Zr8C3N2 in No. 12 by r²SCAN => formation energy -1.14 eV per atom
cubic K3Sb in Fm-3m, Te on Sb's site, in the growth that favours it most by r²SCAN+rVV10 with HSE06 band edges => formation energy with Fermi level in mid gap -0.05 eV
CaCuSF in P4/nmm, S on F's site by HSE (remark: further charges may be stable) => transition level above valence band (0/-1) 0.11 eV, transition level below conduction band (0/-1) 2.79 eV
TixTa1−xC (x = 0.733) in No. 225, random substitutional alloy by r²SCAN => mean nearest neighbour distances (Ti–C) 2.18 Å, mean nearest neighbour distances (Ta–C) 2.19 Å
Cu2BaO2 in No. 141, substitutional F on the O site by r²SCAN with HSE06 band edges => transition level above valence band (+1/0) 1.70 eV, transition level below conduction band (+1/0) 0.88 eV, transition level above valence band (0/-1) 1.94 eV, transition level below conduction band (0/-1) 0.65 eV
Zr3TiN in C2/m, (11-1) surface, ending in Zr over Zr2Ti by r²SCAN => work function 4.06 eV
Ga4LaNaS8 in No. 70, substitutional Mg on the Ga site, Wyckoff site 32h, x = 0.09, y = 0.3, z = 0.25 by r²SCAN with HSE06 band edges => zero phonon line (electron capture at charge 0) 2.57 eV, relaxation energy (electron capture at charge 0) 0.65 eV, mean phonon energy (electron capture at charge 0) 27 meV, lower bound on the Huang Rhys factor (electron capture at charge 0) 24.4, classical barrier to nonradiative capture (electron capture at charge 0) 1.41 eV, emission peak if radiative (electron capture at charge 0) 1.92 eV
ZnCu2SiTe2S2 in No. 5, substitutional P on the Si site by HSE => transition level above valence band (+1/0) 0.99 eV, transition level below conduction band (+1/0) 0.79 eV, transition level above valence band (0/-1) 1.11 eV, transition level below conduction band (0/-1) 0.67 eV
ordered In0.75Al0.25P in No. 215, P antisite on the Al site, at the defect's most favorable μ limit by r²SCAN with HSE06 band edges => formation energy with Fermi level at valence band top (charge +2) -0.23 eV, formation energy with Fermi level at valence band top (charge +1) 0.86 eV, formation energy with Fermi level at valence band top (charge 0) 2.09 eV, formation energy with Fermi level at valence band top (charge -1) 3.98 eV, formation energy with Fermi level at valence band top (charge -2) 6.25 eV
Co2(TeO3)F2 in Pnma, (010) surface, ending in F over Co by r²SCAN+U => outer atoms move out from slab middle (F) 0.00 Å
Ga2Ag2SeS3 in No. 5, substitutional vanadium on the Ga site by r²SCAN with HSE06 band edges => zero phonon line (electron capture at charge +1) 1.35 eV, relaxation energy (electron capture at charge +1) 0.20 eV, mean phonon energy (electron capture at charge +1) 36 meV, lower bound on the Huang Rhys factor (electron capture at charge +1) 5.6, classical barrier to nonradiative capture (electron capture at charge +1) 1.64 eV, emission peak if radiative (electron capture at charge +1) 1.15 eV
chalcopyrite MgGeAs2, As antisite on the Ge site by r²SCAN with HSE06 band edges => zero phonon line (hole capture at charge 0) 0.97 eV, relaxation energy (hole capture at charge 0) 0.17 eV, mean phonon energy (hole capture at charge 0) 25 meV, lower bound on the Huang Rhys factor (hole capture at charge 0) 6.8, classical barrier to nonradiative capture (hole capture at charge 0) 0.97 eV, emission peak if radiative (hole capture at charge 0) 0.81 eV
monoclinic HfO2, substitutional Lu on the Hf site complexed with substitutional Sr on the Hf site by HSE (remark: the host may rearrange around Lu_Hf–Sr_Hf(+2); the host may rearrange around Sr_Hf(+2)) => binding energy (positive if they attract) (Fermi level at the host's own trapped hole's level) 0.14 eV
ZnPd2CaSr (001) in No. 44, terminated by Sr over Pd2Zn by r²SCAN => work function 2.24 eV
double perovskite ReFeSr2O6 (100) in No. 87, terminated by a half-occupied layer of O over a half-occupied layer of O and Sr2FeReO2 by r²SCAN => tensile surface stress averaged over directions 0.6 N/m
anti-K2NiF4-type Ca4As2O (103), terminated by a half-occupied layer of Ca over As by r²SCAN => surface energy 0.93 J/m²
ZrCuNaS3 in No. 63, Cu antisite on the Na site, at the defect's most favorable μ limit by r²SCAN with HSE06 band edges => formation energy with Fermi level in mid gap 0.17 eV
GaBiTeO6 in No. 149, substitutional Sn on the Bi site, at the defect's most favorable μ limit by r²SCAN with HSE06 band edges (remark: further charges may be stable) => formation energy with Fermi level in mid gap 1.95 eV
B13C2 (10-14) in No. 166, terminated by B over 3 B by r²SCAN => work function 4.82 eV
Mg3AgCl8 in No. 12 by r²SCAN+rVV10 => formation energy -1.80 eV per atom
PtFe7 (211) in No. 229, terminated by Fe3Pt over 4 Fe and, on the other side, terminated by 4 Fe over Fe3Pt by r²SCAN => mean surface energy 2.50 J/m², mean tensile surface stress averaged over directions 1.9 N/m
β-TaBiO4 (001), terminated by O over Bi, O, O, Ta and O by r²SCAN => tensile surface stress averaged over directions 0.2 N/m
SnHfS3 in No. 62, Sn-site vacancy by HSE => transition level above valence band (0/-2) 0.60 eV, transition level below conduction band (0/-2) 1.07 eV
RbMgCO3F (0001) in No. 189, terminated by RbF over MgCO3 and, on the other side, terminated by MgCO3 over RbF by r²SCAN => mean surface energy 0.47 J/m², filled surface states above valence top 0.37 eV, mean tensile surface stress averaged over directions 1.1 N/m
AgHg2BS4 in Pmn21, (100) surface, ending in S over Hg, from the bulk band edges by r²SCAN => electron affinity 4.94 eV
ordered Cd0.5Zn0.5Se (001) in No. 115, terminated by a half-occupied layer of Zn over Se, from the bulk band edges by HSE => electron affinity 4.12 eV
Au2Zr (110) in No. 139, terminated by Au2Zr over Au2Zr by r²SCAN => tensile surface stress averaged over directions 3.3 N/m
SmBr3 in Cmcm, (021) surface, ending in Br over Sm, from the bulk band edges by r²SCAN+rVV10 (remark: 4f levels left out) => ionization energy 7.24 eV
La2AgP2O in C2/m, (40-3) surface, ending in P over O, from the bulk band edges by r²SCAN => ionization energy 3.73 eV
Cd2B2O5 in P-1, Li on Cd's site, site 2i at 0.23 0.35 0.09 by r²SCAN with HSE06 band edges (remark: further charges may be stable) => zero phonon line (electron capture at charge 0) 2.94 eV, relaxation energy (electron capture at charge 0) 1.25 eV, mean phonon energy (electron capture at charge 0) 89 meV, classical barrier to nonradiative capture (electron capture at charge 0) 0.58 eV, emission peak if radiative (electron capture at charge 0) 1.70 eV, emission width at 300 K (electron capture at charge 0) 0.81 eV
Ru2B3 in No. 194, Sb in dilute solid solution by r²SCAN (remark: it replaces B) => heat of solution at saturation 5.64 eV, change of volume 18.9 Å³ per solute atom
antimonselite (Sb2Se3), self-trapped hole (STH) by r²SCAN+rVV10 (remark: The perfect crystal gains by a distortion that a defect or a carrier set off in another calculation, so it is probably unstable at 0 K, and these numbers are for the undistorted form; no self-trapped carrier was found) => trapping energy 0.00 eV